First-principles data

SevenNet-0+D3(BJ) (machine-learned potential) gives a S_Ga center in tetragonal Ga2Te5 (I4/m, no. 87) (site fraction 1/8) a substitution energy of 1.2 eV.
PET-OMat-S (machine-learned potential) gives Cu substituting for Pt in CrPt2Au (P4/mmm) (1 in 16) a substitution energy of 0.3 eV.